Computed values

crystal  space group  case  functional  distance from Ta to its farthest first-shell neighbor [Å]  ε$_⊥$ (normal to the (010) plane) [%]
Ta$_2$SnMgO$_8$  Amm2  +0.5% biaxial strain in the (010) plane  PBE  2.151  -0.366